DFT results

Task: estimate the LDA result for wurtzite-type Al<sub>0.67</sub>Sc<sub>0.33</sub>N with zinc substituted on 8.33% and hafnium on 8.33% of the cation sites (stress-free, one quasi-random Al24Sc16Hf4Zn4N48 cell, single domain) (remark: not checked against measurements; functionals disagree widely).
Answer: stress-form piezoelectric constant (e33) 4.24 C/m2

Q: What does LAK ΔSCF on r2SCAN geometries give for an O atom (bonded to 1 Al at 1.75 Å and 2 Mo at 2.01 to 2.20 Å; 1.7 Å into the amorphous Al2O3 from the electrode's outer plane) in a stack of Mo(110)–amorphous Al<sub>2</sub>O<sub>3</sub>–Mo(110) junction with O added at an areal density of 6.2 nm⁻² (remark: atoms' shifts narrowly missed their lab check; one small model of the interface; the stack has a lower, rebuilt form; the shift's zero is unsure by a few tenths of an eV)?
A: The O 1s core-electron binding energy shift (ΔCEBE), zeroed at the mean for amorphous Al<sub>2</sub>O<sub>3</sub> lying 3 to 5.5 Å from the metal is -1.94 eV.

Q: What does r2SCAN + one-dimensional multiphonon theory with HSE06 coupling give for interstitial Ir (Ir<sub>i</sub>) in diamond cubic silicon (net spin 1 μB at charge 0 and 0 μB at charge -1) (remark: the carrier changes its orbital on the way; such values missed their lab check badly, and real capture can be far faster)?
A: The electron capture cross-section σ<sub>n</sub> at room temperature via direct multiphonon emission, defect charge q = 0 before capture is 2.9e-16 cm².

Q: What does ωB97M-V//ωB97X-D3(BJ) give for gas-phase negative ion formation via e⁻ + ICN → CN⁻ + I (parent molecule: cyanogen iodide) (remark: not checked against measurements)?
A: The thermochemical threshold at 0 K is -0.70 eV.

Q: What does ωB97M-V//r2SCAN+rVV10 give for GeH4 adsorbed on hydrogen-passivated Si<sub>0.5</sub>Ge<sub>0.5</sub>(100)-(2×1) surface with a single H on every dimer atom (1.22 nm² cell) (remark: not checked against measurements; one random arrangement of the alloy)?
A: The molecular adsorption energy (negative if bound) is -0.28 eV.

Q: What does transition-state theory on r2SCAN on r2SCAN+rVV10 geometries give for one Ar atom in a-Al<sub>2</sub>SiO<sub>5</sub> (remark: not checked against measurements; a learned potential made the glass; uncertain by an order of magnitude or more; a real film may be far more permeable)?
A: The log10 permeability in mol/(m s Pa) at 25 °C (dilute-gas limit, median of 5 cells) is -68.6, the log10 permeability in mol/(m s Pa) at 200 °C (dilute-gas limit, median of 5 cells) is -48.6, the log10 permeability in mol/(m s Pa) at 400 °C (dilute-gas limit, median of 5 cells) is -38.4 and the log10 permeability in mol/(m s Pa) at 900 °C (dilute-gas limit, median of 5 cells) is -28.1.

Task: estimate the PBEsol result for α-titanium (remark: not checked against measurements; the lattice has imaginary phonons at 295 K in one or more functionals).
Answer: ballistic conductance per unit area across the (0001) plane 0.737 ×10¹⁵ S/m², ballistic conductance per unit area across the (10-10) plane 0.626 ×10¹⁵ S/m², ballistic conductance per unit area across the (11-20) plane 0.648 ×10¹⁵ S/m², ballistic conductance per unit area across the (10-11) plane 0.658 ×10¹⁵ S/m² and orientation-averaged ballistic conductance per unit area 0.670 ×10¹⁵ S/m²

Task: estimate the B2GP-PLYP-D3(BJ)//ωB97X-D3(BJ) result for the formation of [AlCl2]⁻ together with rearranged [NC4H8]⁺ by electron impact on AlCl2(NC4H8)(g) (ligand: pyrrolidino) (remark: not checked against measurements).
Answer: thermochemical threshold at 0 K 6.92 eV